- delafossite AlAgO2 in R-3m: DFT-r2SCAN volumetric mass density 6.30 g/cc, energy relative to competing phases -59 meV/atom, cohesive energy per atom 5.21 eV per atom
- wurtzite-derived MoZn3N4: r2SCAN+rVV10 net magnetization 0.00 μ_B/atom
- Fe3Al2Ge in P63/mmc: DFT-r2SCAN net magnetization 0.00 μ_B/atom
- K3ScSi2O7 in P63/mmc, start: r²SCAN: GW (G₀W₀@r2SCAN) theoretical VBM–CBM gap 6.39 eV
- NiCuAl in P4mm: DFT-r2SCAN volumetric mass density 7.08 g/cc, energy relative to competing phases 66 meV/atom, cohesive energy per atom 4.43 eV per atom, D(E_F) 0.40 per eV per atom
- V2Ba3O8 in R-3m: r2SCAN+rVV10 volumetric mass density 5.24 g/cc, energy relative to competing phases -151 meV/atom, cohesive energy per atom 6.21 eV per atom [observed: density = 5.14 g/cm³]
- Al2PrSi2 in P-3m1: vdW-DF-cx atomic volume 21.0 Å3/atom
- CuLaBaSe3 in Pnma: AMSET (on r2SCAN's bands) photodiode electron mobility μ_n 19.7 cm²/Vs, μ_h (photodiode) 7.2 cm²/Vs
- Ag3Pd4 in Immm: revTPSS net magnetization 0.00 μ_B/atom
- AuCuS in Cmcm: strained cells' levels (r2SCAN, without spin-orbit coupling) deformation potential constant E_1 for electrons 2.5 eV
- Sc2AsS in R-3m: DFT-r2SCAN phonon-limited resistivity at room temperature along the most conductive direction (r2SCAN, with any spin-orbit correction) 17.16 micro-ohm cm
- Mo2K2O7 in P-1: r2SCAN+rVV10 volumetric mass density 3.73 g/cc, energy relative to competing phases -19 meV/atom, cohesive energy per atom 5.35 eV per atom